Computed values

[HSE] c-silicon, F(i)-Se(Si) complex, global-minimum configuration found for each charge state: change in formation energy at a hydrostatic volume change of -1.5% (charge +1, Fermi level at the valence band top) = 155 meV, change in formation energy at a hydrostatic volume change of +1.5% (charge +1, Fermi level at the valence band top) = -152 meV, change in formation energy at -1% strain under uniaxial stress along [110] in the most favourable orientation (charge +1, Fermi level at the valence band top) = 70 meV
[DD-r2SCAN] ordered Hf0.5Zr0.5O2 in Pc, #7, Ta(Hf)-Ga(Hf) complex, ordered phase of the alloy, minimum-energy defect configuration at each q (remark: not checked against measurements): relaxation volume (charge 0) = -4.6 Å³, slope of the formation energy with tensile biaxial strain in the (001) plane (charge 0) = 71 meV/%, slope of the formation energy with tensile strain under uniaxial stress along [100] (charge 0) = -14 meV/%
[optB88-vdW on rev-vdW-DF2 geometries] clean Cu(110) single-crystal surface, ordered monolayer of the carboxylic acid C13H26O2 (R-COOH → RCOO* + ½ H2, R = dodecyl), areal density 3.72 nm⁻², 1-molecule supercell (remark: this kind of calculation missed its lab check; such changes were mostly too negative; noisy by about 0.05 eV; a thicker slab binds a little more weakly): change in work function on coating = -0.28 eV
[HSE] H interstitial defect near the Si3N4–GaN(1-100) interface, distance 0.0 Å into GaN from interface 2, bonding: 1 N at q = +1, 1 Si at q = -1 (remark: one site in one model; its depth differs with its charge): net spin moment (charge state -1) = 0.00 μB, length of the H atom's shortest bond, to Si (charge state -1) = 1.498 Å, intrinsic atomic orbital (IAO) charge of the H atom (charge state -1) = -0.19 e
[GGA-PBEsol] perovskite phase of KTaO3, single-domain (111) film, -2% epitaxial strain, R-3m phase, pseudocubic setting a ≤ b ≤ c, T = 0 K, fixed strain (remark: the same calculation in r2SCAN+rVV10 missed its lab check; the soft mode is very sensitive to the pseudopotentials): lowest principal static permittivity = 118, middle principal static permittivity = 118, highest principal static permittivity = 176
[GGA-PBEsol] As diffusion within the Σ5 symmetric tilt grain boundary with (310) boundary plane and [001] tilt axis in fcc Rh (remark: the same calculation in r2SCAN missed its lab check; may depend on the cell's width): activation energy including any defect formation (along [001]) = 1.80 eV, activation energy including any defect formation (along [1-30]) = 2.10 eV, activation energy in the easiest direction minus the bulk's = -1.32 eV, activation energy in the easiest direction minus the bulk's, plus the segregation energy = -2.38 eV
[HSE] 4H-silicon carbide in P6_3mc, #186, silicon-site vacancy adjacent to vanadium substituting for silicon, 4H polytype, charge -1, spin 1, on the hexagonal site of Si and the quasi-cubic site of Si, about Cs symmetry, nucleus: Si with 4 C at 1.84 to 1.90 Å, 1.84 Å from the atom with the most spin: net spin on the atom (in its Voronoi cell) = 0.004 electrons, net s spin on the atom (in its PAW sphere) = -0.003 electrons, net p spin on the atom (in its PAW sphere) = -0.007 electrons, net d spin on the atom (in its PAW sphere) = 0.008 electrons
[r2SCAN on HSE06 geometries] monoclinic hafnium oxide, Ta(Hf)-Al(Hf) complex, charge +1, spin 1/2, about C1 symmetry, nucleus: O with 1 Al at 1.84 Å and 2 Hf at 2.04 to 2.14 Å, 2.64 Å from the atom with the most spin (remark: a lower, rearranged state exists; in a test radical the isotropic part was over 25% off the all-electron value): isotropic ¹⁷O hyperfine coupling a = -12.8 MHz, axial ¹⁷O hyperfine coupling b (A∥ = a + 2b) = -11.5 MHz
[HSE06 on r2SCAN geometries] amorphous gallium-zinc oxide (1:2 Ga:Zn), Ga atom (bonded to 4 O; 3.46 Å from the defect) at interstitial H (charge -1; as H on metal; nearest metals Zn at 1.6 Å, Zn at 1.7 Å, Ga at 2.7 Å, Zn at 3.0 Å and Ga at 3.5 Å) (remark: such values missed their lab check; a learned potential made the glass; usually not the lowest form at this charge; includes a lasting rearrangement of the glass; the sign means little, as η is near 1): quadrupole coupling C_Q of ⁷¹Ga = -17.2 MHz
[r2SCAN ΔSCF on r2SCAN+rVV10 geometries] bare Pt(111), O atom (bonded to C; O-C 1.14 Å; one of 3 alike) of intact adsorbed Mo(CO)6, coverage 0.94 per nm² (remark: not checked against measurements; at best metastable, as a reacted form is lower): initial-state part of the O 1s shift (relative to O bonded to C in gaseous hexacarbonylmolybdenum, after adding the adsorbate-free surface's work function) = 0.53 eV
[r2SCAN ΔSCF on r2SCAN+rVV10 geometries] SiO2(10-10) (α-quartz) hydroxylated with 7.6 vicinal silanols per nm², Ga atom (bonded to 3 C, and to O of the surface) of intact adsorbed GaMe3, at a coverage of 0.76/nm² (remark: not checked against measurements): core-level Ga 2p3/2 binding-energy shift (relative to Ga bonded to 3 C in gaseous GaMe3) = -1.12 eV, initial-state part of the Ga 2p3/2 shift (relative to Ga bonded to 3 C in gaseous GaMe3) = -0.36 eV, final-state (screening) part of the Ga 2p3/2 shift (relative to Ga bonded to 3 C in gaseous GaMe3) = -0.76 eV
[RPBE//r2SCAN+rVV10] Ge(100)-(2×1):H (one H per dimer atom) with 0.8 O per nm² adsorbed, reaction H2O(g) → O(surface) + H2(g), in-plane supercell area: 1.28 nm2 (remark: r2SCAN+rVV10 missed its lab check on metals): mean reaction energy (from zero up to this coverage) = 0.15 eV
[HSE06 (partly with r2SCAN force constants) + T-matrix and Boltzmann transport] wurtzite aluminum nitride, Co(i), 1 × 10^20 defects per cm^3, each with charge +1 and 2 unpaired electrons, no scattering by free carriers, mean over crystal directions (remark: the same calculation in r2SCAN missed its lab check on dopants that give free carriers; the defect's scattering is probably a little low; leaves out scattering by the defect's spin or reorientation): lattice thermal conductivity at 300 K (free paths limited by boundaries to 20 nm) = 27.7 W/(m K), lattice thermal conductivity at 300 K (free paths limited by boundaries to 100 nm) = 56.5 W/(m K), lattice thermal conductivity at 300 K (free paths limited by boundaries to 1000 nm) = 95.5 W/(m K)
[r2SCAN+rVV10] wurtzite AlN with Si on 6.25% of the cation sites and compensating vacancies on 2.08% of the cation sites, (0001) film at -3% biaxial strain, one quasi-random Al44Si3N48 cell, uniform polarization reversal through the layered hexagonal structure: mean travel of the anions relative to the cations = 1.279 Å, effective charge of an anion over its travel = -2.91 e
[r2SCAN+rVV10] x = 1.75 composition of a-SiOₓ modeled by Si40O70, reaction Si-O + H2 → Si-H + H-O of one molecule with one Si-O bond, at one Si–O bond taken as typical, 1.63 Å long and at 144° to the leaving atom's other bond, attacked Si coordinated to 3 O and 1 Si, leaving O to 2 Si (remark: the glass is a bond-switching model): zero-point correction to the energy of the molecule beside the bond before it reacts (relative to the free gas and the empty glass) = 0.04 eV, zero-point correction to the transition-state energy (relative to the free gas and the empty glass) = 0.14 eV, zero-point correction to the reaction energy (from the free gas and the empty glass) = 0.24 eV
[r²SCAN] a-InGaZnO (In:Ga:Zn = 1:3:2), O atom (bonded to 2 Ga and 2 Zn; 2.63 Å from the defect) at interstitial H (charge -1; as H on metal; nearest metals Ga at 1.6 Å, Zn at 2.3 Å, Zn at 2.4 Å, Ga at 2.7 Å and Zn at 3.1 Å) (remark: such values missed their lab check; a learned potential made the glass; usually not the lowest form at this charge): quadrupole coupling C_Q of ¹⁷O = 3.25 MHz, field-gradient asymmetry η = 0.71